DFT results

Compound  Space group  Method  Specific surface energy [J/m2]
HgCd3Se8(3-1-21) surface  R-3  r2SCAN+rVV10  0.49